When Cd7Se6Cl2 [P-4m2] is calculated with r2SCAN+rVV10, the calculated difference between the minimum direct gap and the fundamental band gap of the freestanding monolayer is 0.00 eV, the isolated-layer ionization energy IE (work function if metallic) is 6.83 eV, the work function difference ΔΦ between the two faces of a free-standing layer is 0.00 eV, the calculated bulk-to-monolayer band-gap widening is 0.12 eV and the 2D magnetization M<sub>2D</sub> of a freestanding layer is 0 μB per nm².